{"formula": "triclinic CoMnV4O12", "sg": "P1, No. 1", "xc": "r²SCAN+U", "modulus of rigidity [GPa]": 30.3, "elastic modulus (E) [GPa]": 77.6, "Poisson's ratio": 0.28, "ρ [g/cm^3]": 3.43, "hydrostatic bulk modulus [GPa]": 58.1, "A_U": 0.33}
{"formula": "trigonal Sr5Ta4O15", "sg": "P-3m1, No. 164", "xc": "r2SCAN", "modulus of rigidity [GPa]": 63.0, "elastic modulus (E) [GPa]": 164, "Poisson's ratio": 0.30, "ρ [g/cm^3]": 7.27, "hydrostatic bulk modulus [GPa]": 136, "A_U": 0.69}
{"formula": "monoclinic La2Ir2Ge2C", "sg": "C2/m, No. 12", "xc": "r2SCAN", "modulus of rigidity [GPa]": 53.9, "elastic modulus (E) [GPa]": 138, "Poisson's ratio": 0.28, "ρ [g/cm^3]": 9.84, "hydrostatic bulk modulus [GPa]": 100, "A_U": 1.3}
{"formula": "monoclinic Co5Si", "sg": "C2/m, No. 12", "xc": "r2SCAN", "modulus of rigidity [GPa]": 102, "elastic modulus (E) [GPa]": 264, "Poisson's ratio": 0.29, "ρ [g/cm^3]": 8.27, "hydrostatic bulk modulus [GPa]": 214, "A_U": 1.6}
{"formula": "orthorhombic La4AsTe3", "sg": "Cmmm, No. 65", "xc": "r²SCAN+rVV10", "modulus of rigidity [GPa]": 32.0, "elastic modulus (E) [GPa]": 81.9, "Poisson's ratio": 0.28, "ρ [g/cm^3]": 6.43, "hydrostatic bulk modulus [GPa]": 62.0, "A_U": 2.5}
{"formula": "orthorhombic dicalcium cuprate", "sg": "Immm, No. 71", "xc": "r2SCAN", "modulus of rigidity [GPa]": 70.9, "elastic modulus (E) [GPa]": 179, "Poisson's ratio": 0.26, "ρ [g/cm^3]": 4.28, "hydrostatic bulk modulus [GPa]": 120, "A_U": 0.94, "experimental value": "density 4.21 g/cm³ (single crystal, X-ray density)"}
{"formula": "SrCaAg", "sg": "C2/m", "xc": "r2SCAN", "modulus of rigidity [GPa]": 10.0, "elastic modulus (E) [GPa]": 26.1, "Poisson's ratio": 0.30, "ρ [g/cm^3]": 3.67, "hydrostatic bulk modulus [GPa]": 21.3, "A_U": 2.1}
{"formula": "rhombohedral La3Rh2", "sg": "R-3, No. 148", "xc": "r2SCAN", "modulus of rigidity [GPa]": 11.5, "elastic modulus (E) [GPa]": 32.2, "Poisson's ratio": 0.41, "ρ [g/cm^3]": 7.81, "hydrostatic bulk modulus [GPa]": 57.2, "A_U": 0.39}
{"formula": "beta-Gd2B4O9", "xc": "r2SCAN", "modulus of rigidity [GPa]": 87.0, "elastic modulus (E) [GPa]": 221, "Poisson's ratio": 0.27, "ρ [g/cm^3]": 5.87, "hydrostatic bulk modulus [GPa]": 154, "A_U": 0.55}
{"formula": "tetragonal Ti10CrBi4Sb", "sg": "I422, No. 97", "xc": "r2SCAN", "modulus of rigidity [GPa]": 55.9, "elastic modulus (E) [GPa]": 142, "Poisson's ratio": 0.27, "ρ [g/cm^3]": 8.10, "hydrostatic bulk modulus [GPa]": 103, "A_U": 0.29}
{"formula": "trigonal NiIr2F9", "sg": "P321, No. 150", "xc": "r²SCAN+U", "modulus of rigidity [GPa]": 28.0, "elastic modulus (E) [GPa]": 68.5, "Poisson's ratio": 0.22, "ρ [g/cm^3]": 6.64, "hydrostatic bulk modulus [GPa]": 33.9, "A_U": 4.2}
{"formula": "monoclinic CsVOCl4", "sg": "C2, No. 5", "xc": "r²SCAN+rVV10", "modulus of rigidity [GPa]": 6.9, "elastic modulus (E) [GPa]": 17.7, "Poisson's ratio": 0.29, "ρ [g/cm^3]": 3.10, "hydrostatic bulk modulus [GPa]": 13.6, "A_U": 3.3}
{"formula": "hexagonal ZrFeSb", "sg": "P63mc, No. 186", "xc": "r2SCAN", "modulus of rigidity [GPa]": 61.2, "elastic modulus (E) [GPa]": 155, "Poisson's ratio": 0.26, "ρ [g/cm^3]": 7.87, "hydrostatic bulk modulus [GPa]": 107, "A_U": 0.20}
{"formula": "rhombohedral Bi4SeS2", "sg": "R-3m, No. 166", "xc": "r²SCAN+rVV10", "modulus of rigidity [GPa]": 17.7, "elastic modulus (E) [GPa]": 46.0, "Poisson's ratio": 0.30, "ρ [g/cm^3]": 7.97, "hydrostatic bulk modulus [GPa]": 34.6, "A_U": 2.9}
{"formula": "cubic YIrPdIn", "sg": "F-43m, No. 216", "xc": "r2SCAN", "modulus of rigidity [GPa]": 25.6, "elastic modulus (E) [GPa]": 72.3, "Poisson's ratio": 0.41, "ρ [g/cm^3]": 11.1, "hydrostatic bulk modulus [GPa]": 137, "A_U": 7.0}
{"formula": "Ruddlesden–Popper Ca3Mn2O7", "sg": "Cmc21, No. 36", "xc": "r²SCAN+U", "modulus of rigidity [GPa]": 86.8, "elastic modulus (E) [GPa]": 222, "Poisson's ratio": 0.28, "ρ [g/cm^3]": 4.28, "hydrostatic bulk modulus [GPa]": 164, "A_U": 0.27}
{"formula": "orthorhombic Ca2La", "sg": "Cmcm, No. 63", "xc": "r2SCAN", "modulus of rigidity [GPa]": 11.5, "elastic modulus (E) [GPa]": 28.9, "Poisson's ratio": 0.26, "ρ [g/cm^3]": 2.94, "hydrostatic bulk modulus [GPa]": 19.7, "A_U": 0.20}
{"formula": "triclinic SeF", "sg": "P1, No. 1", "xc": "r²SCAN+rVV10", "modulus of rigidity [GPa]": 8.5, "elastic modulus (E) [GPa]": 21.0, "Poisson's ratio": 0.24, "ρ [g/cm^3]": 4.13, "hydrostatic bulk modulus [GPa]": 12.1, "A_U": 2.8}
{"formula": "triclinic C16H11CdIN2O", "sg": "P-1, No. 2", "xc": "r²SCAN+rVV10", "modulus of rigidity [GPa]": 5.1, "elastic modulus (E) [GPa]": 13.1, "Poisson's ratio": 0.28, "ρ [g/cm^3]": 2.20, "hydrostatic bulk modulus [GPa]": 8.8, "A_U": 2.7}
{"formula": "tetragonal CrFeRh2", "sg": "I4/mmm, No. 139", "xc": "r2SCAN", "modulus of rigidity [GPa]": 113, "elastic modulus (E) [GPa]": 287, "Poisson's ratio": 0.27, "ρ [g/cm^3]": 9.83, "hydrostatic bulk modulus [GPa]": 205, "A_U": 1.1}
{"formula": "NaMgF3", "sg": "Pm-3m", "xc": "r2SCAN", "modulus of rigidity [GPa]": 48.4, "elastic modulus (E) [GPa]": 121, "Poisson's ratio": 0.25, "ρ [g/cm^3]": 2.95, "hydrostatic bulk modulus [GPa]": 79.2, "A_U": 0.31, "experimental value": "NaMgF3 (orthorhombic perovskite, Pnma): shear modulus 46.7 GPa (single crystal, 298 K, isotropic average), density 3.058 g/cm³ (298 K); NaMgF3 (perovskite, Pnma): bulk modulus 75.7 GPa (298 K, adiabatic, Voigt-Reuss-Hill average)"}
{"formula": "monoclinic Ni2Ge3O8", "sg": "C2/m, No. 12", "xc": "r²SCAN+U", "modulus of rigidity [GPa]": 80.1, "elastic modulus (E) [GPa]": 207, "Poisson's ratio": 0.29, "ρ [g/cm^3]": 5.79, "hydrostatic bulk modulus [GPa]": 158, "A_U": 1.3}
{"formula": "tetragonal BaSrRu2Si2", "sg": "P4mm, No. 99", "xc": "r²SCAN+rVV10", "modulus of rigidity [GPa]": 22.8, "elastic modulus (E) [GPa]": 53.3, "Poisson's ratio": 0.17, "ρ [g/cm^3]": 4.99, "hydrostatic bulk modulus [GPa]": 13.0, "A_U": 7.8}
{"formula": "Ag3Bi", "sg": "Pmmn", "xc": "r2SCAN", "modulus of rigidity [GPa]": 16.0, "elastic modulus (E) [GPa]": 44.8, "Poisson's ratio": 0.40, "ρ [g/cm^3]": 10.7, "hydrostatic bulk modulus [GPa]": 72.7, "A_U": 1.9}